compound  symmetry  system  method  surface energy per unit area [J m⁻²]
intermetallic Ti2MnIn(100) slab  Fm-3m  -  DFT (r2SCAN)  1.5
Ba4TiTa3O12 (barium titanium tantalum oxide)  P4/mmm  (110) face  DFT-PBEsol  1.4